PdZnSr3O6 (R-3c), Zn-on-Pd antisite defect; r2SCAN with HSE06 band edges (remark: further charges may be stable); number of unpaired electrons (q = 0): 2; number of unpaired electrons (q = -1): 1; number of unpaired electrons (q = -2): 0.00
RbTiO(PO4) (Pna21), C on O's site, site 4a at 0.11 0.81 0.53; r2SCAN with HSE06 band edges; number of unpaired electrons (q = +4): 0.00; number of unpaired electrons (q = +1): 1; number of unpaired electrons (q = 0): 0.00
MgGeTeO6 (P-31c), O vacancy; r2SCAN with HSE06 band edges (remark: further charges may be stable); number of unpaired electrons (q = +2): 0.00; number of unpaired electrons (q = +1): 1; number of unpaired electrons (q = 0): 0.00
Ba3(BO3)P (P63/mmc), Ba vacancy, site 4f at 1/3 2/3 0.6; r2SCAN with HSE06 band edges (remark: further charges may be stable); number of unpaired electrons (q = -1): 1; number of unpaired electrons (q = -2): 0.00
Rb3Tl2I5 (C2/m), I vacancy, site 2c at 0 0 0.5; r2SCAN+rVV10 with HSE06 band edges; number of unpaired electrons (q = +1): 0.00; number of unpaired electrons (q = 0): 1; number of unpaired electrons (q = -1): 0.00
RbNa2BO3 (Pmmn), Si on B's site; r2SCAN with HSE06 band edges; number of unpaired electrons (q = +1): 0.00; number of unpaired electrons (q = 0): 1; number of unpaired electrons (q = -1): 0.00
open-framework silicon (Si24) (Cmcm), N at a substitutional site, 8f lattice site located at 0, 0.03, 0.09; r2SCAN with HSE06 band edges; number of unpaired electrons (q = +1): 0.00; number of unpaired electrons (q = 0): 1; number of unpaired electrons (q = -1): 0.00
2H-aluminum nitride, Fe substitutional on Al; r2SCAN with HSE06 band edges; number of unpaired electrons (q = +2): 3; number of unpaired electrons (q = +1): 4; number of unpaired electrons (q = 0): 5; number of unpaired electrons (q = -1): 4